DFT (LDA) run on Sc2SeTe2 (R-3m, No. 166), +2.4% biaxial strain in the (0001) plane finished: volume = 26.2 Å³ per atom